Computed values

When an O atom (bonded to 1 In and 3 Zn; 3.16 Å from the defect) at an O vacancy (charge 0; the missing O was bonded to 1 In and 3 Zn; nearest metals Zn at 1.8 Å, Zn at 1.8 Å, Zn at 1.8 Å, In at 2.2 Å and Zn at 3.1 Å) in amorphous ternary oxide containing indium and zinc in a mole ratio of 1 to 3 is calculated with r2SCAN (remark: not checked against measurements; a learned potential made the glass; includes a lasting rearrangement of the glass; with the core hole its sign may differ), the initial-state O 1s core-level shift (CLS) from the mean O binding energy in the defect-free film is 0.12 eV and the initial-state contribution to the O 1s binding energy shift, referenced to the same atom with no defect present is -0.03 eV.
We ran r2SCAN on an O atom (bonded to 2 In and 1 Ga; 3.22 Å from the defect) at an O vacancy (charge 0; the missing O was bonded to 1 In and 3 Zn; nearest metals Zn at 1.5 Å, Zn at 1.6 Å, In at 2.0 Å, Zn at 3.1 Å and Ga at 3.6 Å) in amorphous indium gallium zinc oxide with an atomic ratio of In:Ga:Zn = 2:1:2 (remark: not checked against measurements; a learned potential made the glass; with the core hole its sign may differ) and found that its initial-state O 1s core-level shift (CLS) from the mean O binding energy in the defect-free film is 0.07 eV and its initial-state contribution to the O 1s binding energy shift, referenced to the same atom with no defect present is -0.04 eV.
When an O atom (bonded to 3 In and 1 Zn; 2.64 Å from the defect) at an O vacancy holding one H (charge -1; as H on metal; the missing O was bonded to 3 In; nearest metals In at 1.7 Å, In at 2.1 Å, In at 2.3 Å, Ga at 3.0 Å and Zn at 3.1 Å) in amorphous indium gallium zinc oxide with an atomic ratio of In:Ga:Zn = 4:2:3 is calculated with r2SCAN (remark: not checked against measurements; a learned potential made the glass; it may ionize in a larger cell; metals trap two of the electrons, and in HSE06 such forms are almost never as stable as charge +1; without the cell's charged background, about 0.2 eV higher per unit of positive charge; with the core hole its sign may differ), the initial-state O 1s core-level shift (CLS) from the mean O binding energy in the defect-free film is -0.42 eV and the initial-state contribution to the O 1s binding energy shift, referenced to the same atom with no defect present is -0.26 eV.
When an O atom (of a hydroxyl; neighbours Zn at 2.11 Å (which has 4 O), In at 2.24 Å (5 O), Zn at 2.25 Å (4 O); H at 0.975 Å; 0.98 Å from the defect) at interstitial H (charge +1; as a hydroxyl; nearest metals Zn at 2.4 Å, Zn at 2.4 Å, Ga at 2.7 Å, In at 2.9 Å and Zn at 3.4 Å) in amorphous InGaZnO4 of low density (4.75 g/cm³) is calculated with r2SCAN (remark: not checked against measurements; a learned potential made the glass; without the cell's charged background, about 0.2 eV higher per unit of positive charge; with the core hole its sign may differ), the initial-state O 1s core-level shift (CLS) from the mean O binding energy in the defect-free film is 0.96 eV and the initial-state contribution to the O 1s binding energy shift, referenced to the same atom with no defect present is 1.51 eV.
When an O atom (bonded to 1 In and 3 Zn; 3.56 Å from the defect) at interstitial H (charge -1; as a hydroxyl; nearest metals Zn at 2.2 Å, Zn at 2.4 Å, Zn at 2.4 Å, Ga at 2.6 Å and In at 2.9 Å) in amorphous indium gallium zinc oxide with an atomic ratio of In:Ga:Zn = 1:1:4 is calculated with r2SCAN (remark: not checked against measurements; a learned potential made the glass; it may ionize in a larger cell; metals trap two of the electrons, and in HSE06 such forms are almost never as stable as charge +1; without the cell's charged background, about 0.2 eV higher per unit of positive charge; with the core hole its sign may differ), the initial-state O 1s core-level shift (CLS) from the mean O binding energy in the defect-free film is 0.20 eV and the initial-state contribution to the O 1s binding energy shift, referenced to the same atom with no defect present is -0.08 eV.
When an O atom (bonded to 1 In and 2 Ga; 2.81 Å from the defect) at interstitial H (charge -1; as a hydroxyl; nearest metals Ga at 2.4 Å, Zn at 2.5 Å, In at 3.1 Å, Ga at 3.4 Å and Zn at 3.7 Å) in amorphous indium gallium zinc oxide with an atomic ratio of In:Ga:Zn = 1:3:2 is calculated with r2SCAN (remark: not checked against measurements; a learned potential made the glass; it may ionize in a larger cell; metals trap two of the electrons, and in HSE06 such forms are almost never as stable as charge +1; without the cell's charged background, about 0.2 eV higher per unit of positive charge; with the core hole its sign may differ), the initial-state O 1s core-level shift (CLS) from the mean O binding energy in the defect-free film is 0.18 eV and the initial-state contribution to the O 1s binding energy shift, referenced to the same atom with no defect present is 0.13 eV.
When an O atom (bonded to 2 In, 1 Ga and 1 Zn; 2.43 Å from the defect) at an O vacancy holding one H (charge -1; as H on metal; the missing O was bonded to 2 In and 2 Ga; nearest metals In at 2.0 Å, In at 2.3 Å, Ga at 2.3 Å, Ga at 2.3 Å and In at 2.9 Å) in amorphous indium gallium zinc oxide with an atomic ratio of In:Ga:Zn = 3:2:1 is calculated with r2SCAN (remark: not checked against measurements; a learned potential made the glass; it may ionize in a larger cell; metals trap two of the electrons, and in HSE06 such forms are almost never as stable as charge +1; without the cell's charged background, about 0.2 eV higher per unit of positive charge; with the core hole its sign may differ), the initial-state O 1s core-level shift (CLS) from the mean O binding energy in the defect-free film is 0.17 eV and the initial-state contribution to the O 1s binding energy shift, referenced to the same atom with no defect present is -0.22 eV.
We ran r2SCAN on an O atom (of a hydroxyl; neighbours Ga at 1.94 Å (which has 4 O), Zn at 2.06 Å (4 O); H at 0.972 Å; 0.97 Å from the defect) at interstitial H (charge +1; as a hydroxyl; nearest metals Ga at 2.4 Å, Zn at 2.7 Å, Zn at 2.8 Å, Zn at 2.9 Å and Ga at 3.0 Å) in amorphous indium gallium zinc oxide with an atomic ratio of In:Ga:Zn = 3:1:1 (remark: not checked against measurements; a learned potential made the glass; without the cell's charged background, about 0.2 eV higher per unit of positive charge; with the core hole its sign may differ) and found that its initial-state O 1s core-level shift (CLS) from the mean O binding energy in the defect-free film is 1.04 eV and its initial-state contribution to the O 1s binding energy shift, referenced to the same atom with no defect present is 1.03 eV.
We ran r2SCAN on an O atom (bonded to 1 In, 1 Ga and 1 Zn; 3.01 Å from the defect) at an O vacancy holding two H (charge 0; as two H on metals; the missing O was bonded to 1 In and 2 Zn; nearest metals Zn at 2.2 Å, In at 2.2 Å, Zn at 2.4 Å, In at 2.9 Å and Zn at 3.2 Å) in amorphous indium gallium zinc oxide with an atomic ratio of In:Ga:Zn = 2:1:3 (remark: not checked against measurements; a learned potential made the glass; with the core hole its sign may differ) and found that its initial-state O 1s core-level shift (CLS) from the mean O binding energy in the defect-free film is -0.18 eV and its initial-state contribution to the O 1s binding energy shift, referenced to the same atom with no defect present is 0.05 eV.
When an O atom (bonded to 2 In and 2 Ga; 3.40 Å from the defect) at an O vacancy holding one H (charge +1; as H on metal; the missing O was bonded to 2 In and 1 Ga; nearest metals Ga at 1.9 Å, In at 2.0 Å, In at 2.1 Å, Ga at 3.4 Å and In at 3.6 Å) in amorphous ternary oxide containing indium and gallium in a mole ratio of 2 to 1 is calculated with r2SCAN (remark: not checked against measurements; a learned potential made the glass; without the cell's charged background, about 0.2 eV higher per unit of positive charge; with the core hole its sign may differ), the initial-state O 1s core-level shift (CLS) from the mean O binding energy in the defect-free film is 0.11 eV and the initial-state contribution to the O 1s binding energy shift, referenced to the same atom with no defect present is -0.23 eV.
When an O atom (bonded to 3 In and 1 Zn; 3.13 Å from the defect) (the lower in shift of 2 such) at an O vacancy (charge 0; the missing O was bonded to 2 In and 3 Zn; nearest metals Zn at 1.7 Å, In at 2.0 Å, Zn at 2.2 Å, Zn at 2.6 Å and In at 2.6 Å) in amorphous ternary oxide containing indium and zinc in a mole ratio of 1 to 1 is calculated with r2SCAN (remark: not checked against measurements; a learned potential made the glass; with the core hole its sign may differ), the initial-state O 1s core-level shift (CLS) from the mean O binding energy in the defect-free film is 0.26 eV and the initial-state contribution to the O 1s binding energy shift, referenced to the same atom with no defect present is 0.11 eV.
When an O atom (neighbours Ga at 1.90 Å (which has 3 O), Ga at 1.90 Å (4 O), Zn at 2.01 Å (4 O); 2.37 Å from the defect) at an O vacancy (charge 0; the missing O was bonded to 1 Ga and 3 Zn; nearest metals Zn at 2.1 Å, Zn at 2.1 Å, Zn at 2.5 Å, Ga at 2.6 Å and Ga at 3.1 Å) in amorphous indium gallium zinc oxide with an atomic ratio of In:Ga:Zn = 1:3:6 is calculated with r2SCAN (remark: not checked against measurements; a learned potential made the glass; with the core hole its sign may differ), the initial-state O 1s core-level shift (CLS) from the mean O binding energy in the defect-free film is 0.56 eV and the initial-state contribution to the O 1s binding energy shift, referenced to the same atom with no defect present is 0.59 eV.
We ran r2SCAN on an O atom (bonded to 3 In; 2.65 Å from the defect) at interstitial H (charge -1; as a hydroxyl; nearest metals Ga at 2.3 Å, Zn at 2.5 Å, In at 2.7 Å, In at 2.8 Å and Zn at 2.8 Å) in amorphous indium gallium zinc oxide with an atomic ratio of In:Ga:Zn = 2:1:1 (remark: not checked against measurements; a learned potential made the glass; it may ionize in a larger cell; metals trap two of the electrons, and in HSE06 such forms are almost never as stable as charge +1; includes a lasting rearrangement of the glass; without the cell's charged background, about 0.2 eV higher per unit of positive charge; with the core hole its sign may differ) and found that its initial-state O 1s core-level shift (CLS) from the mean O binding energy in the defect-free film is -0.31 eV and its initial-state contribution to the O 1s binding energy shift, referenced to the same atom with no defect present is 0.15 eV.
We ran r2SCAN on an O atom (neighbours Ga at 1.90 Å (which has 5 O), In at 2.04 Å (6 O), In at 2.07 Å (5 O); 3.62 Å from the defect) at an O vacancy (charge 0; the missing O was bonded to 1 In and 2 Ga; nearest metals Ga at 1.4 Å, Ga at 2.0 Å, In at 2.1 Å, Ga at 3.4 Å and Ga at 3.4 Å) in amorphous ternary oxide containing indium and gallium in a mole ratio of 1 to 2 (remark: not checked against measurements; a learned potential made the glass; with the core hole its sign may differ) and found that its initial-state O 1s core-level shift (CLS) from the mean O binding energy in the defect-free film is -0.45 eV and its initial-state contribution to the O 1s binding energy shift, referenced to the same atom with no defect present is -0.81 eV.
When an O atom (bonded to 2 In and 1 Ga; 3.24 Å from the defect) at an O vacancy (charge +2; the missing O was bonded to 4 In; nearest metals In at 2.4 Å, In at 2.5 Å, In at 2.6 Å, In at 3.1 Å and In at 3.2 Å) in amorphous ternary oxide containing indium and gallium in a mole ratio of 3 to 1 is calculated with r2SCAN (remark: not checked against measurements; a learned potential made the glass; includes a lasting rearrangement of the glass; without the cell's charged background, about 0.2 eV higher per unit of positive charge; with the core hole its sign may differ), the initial-state O 1s core-level shift (CLS) from the mean O binding energy in the defect-free film is -0.44 eV and the initial-state contribution to the O 1s binding energy shift, referenced to the same atom with no defect present is 0.03 eV.
When an O atom (bonded to 2 In and 1 Ga; 3.87 Å from the defect) at interstitial H (charge -1; as a hydroxyl; nearest metals In at 2.6 Å, In at 2.7 Å, Ga at 2.8 Å, In at 2.8 Å and In at 3.0 Å) in amorphous ternary oxide containing indium and gallium in a mole ratio of 1 to 1 is calculated with r2SCAN (remark: not checked against measurements; a learned potential made the glass; the structure isn't a minimum in HSE06; metals trap two of the electrons, and in HSE06 such forms are almost never as stable as charge +1; includes a lasting rearrangement of the glass; without the cell's charged background, about 0.2 eV higher per unit of positive charge; with the core hole its sign may differ), the initial-state O 1s core-level shift (CLS) from the mean O binding energy in the defect-free film is -0.63 eV and the initial-state contribution to the O 1s binding energy shift, referenced to the same atom with no defect present is 0.07 eV.